At the PBEsol level, tetragonal NbHf$_4$N$_5$ [I4/m] shows a surface energy γ of the lowest-energy face in its most stable termination of 1.65 J/m² and a Φ (lowest-energy face, lowest-energy termination) of 2.48 eV.
According to r2SCAN, rhombohedral Hf$_2$CN [R-3m] has a surface energy γ of the lowest-energy face in its most stable termination of 1.77 J/m² and a Φ (lowest-energy face, lowest-energy termination) of 2.68 eV.